DFT results

* Cd3HgSn4S4 (Cm, no. 8): WC (remark: doubtful: the cells may differ in a second way, such as a distortion that only some of them made, so their differences needn't come from the stated change) density of states within about 0.4 eV of the Fermi level 0.228 states/eV per atom
* WTa3Se4Te4 (P3m1, no. 156): SCAN+rVV10 density of states within about 0.4 eV of the Fermi level 0.615 states/eV per atom
* Hf2Zr2Se5Te3 (Pm, no. 6): HSE06+D3(BJ) density of states within about 0.4 eV of the Fermi level 0.110 states/eV per atom
* Ca2YSe3 (C2/m): HSE density of states within about 0.4 eV of the Fermi level 0.271 states/eV per atom
* Mn4Al4Si3Ge (I4mm): HSE density of states within about 0.4 eV of the Fermi level 0.301 states/eV per atom, spin polarisation near the Fermi level -32.94 %, largest spin moment on one atom 3.653 μB
* Pd2Al3Sn (Pn-3m, no. 224): r²SCAN density of states within about 0.4 eV of the Fermi level 0.337 states/eV per atom, highest zone-centre vibration of the computed cell 270.2 cm⁻¹
* SrCaRu2Si2 (P4mm, no. 99): r²SCAN density of states within about 0.4 eV of the Fermi level 0.384 states/eV per atom, highest zone-centre vibration of the computed cell 390.4 cm⁻¹
* Re3MoSe2Te6 (P3m1, no. 156): r2SCAN+rVV10 density of states within about 0.4 eV of the Fermi level 0.430 states/eV per atom, spin polarisation near the Fermi level 41.04 %, largest spin moment on one atom 0.922 μB